bare Cu(111) versus amorphous HfO2 with 6.7 OH per nm², initial uptake of methoxo(methyl)bis(methylcyclopentadienyl)hafnium after the inhibitor butylphosphonic acid (100 Pa; a layer with a one-molecule gap in each cell wherever it stays), precursor at 10 Pa by transition-state theory on optB88-vdW//r²SCAN+rVV10 (no better than guessing on published processes) (remark: r2SCAN+rVV10 missed its lab check on sticking probabilities; first steps on ideal surfaces, not a film's selectivity; one patch of a glass that a learned potential made; this approach missed its lab check on selectivity; uptake on Cu(111) may be too low; uptake on HfO2 is rough) => log10 of the Cu(111)/HfO<sub>2</sub> uptake rate ratio at 250 °C -19.9, log10 of the Cu(111)/HfO<sub>2</sub> uptake rate ratio at 350 °C -17.0